Crystal & Case & Theory & Remark & Reduction of the lattice thermal conductivity at 300 K [%] & Added thermal resistivity at 300 K [m K/kW] \\
\hline
4H-SiC & $\mathrm{Mg_{C}}$ defect, 4H polytype, quasi-cubic (k) C site, neutral, Mg relaxed off the site, like an interstitial beside a vacancy, 1e20 defects/cm³, averaged over directions & PBEsol (partly with r2SCAN force constants) + T-matrix and Boltzmann transport & the same calculation in r2SCAN missed its lab check; from a small supercell, whose images affect the defect strongly & 66 & 4.6 \\